DFT results

| crystal | case | method | remark | energy change on adsorption of the intact molecule (negative if bound) [eV] |
|---|---|---|---|---|
| SiOCH, modeled as methylated amorphous SiO2 with 2.8 Si-CH3 and 1.4 OH per nm² | tricarbonyl(trimethylenemethane)ruthenium adsorbed on a full inhibitor layer of bis(dimethylamino)dimethylsilane (bound by SiMe2(NMe2)2 + H* → SiC4H12N* + C2H7N; 0.7 per nm²), 1.45 nm² supercell | HSE06-D3(BJ)//r2SCAN+rVV10 | not checked against measurements; one patch of a glass that a learned potential made; the slab may have a lower form | -0.67 |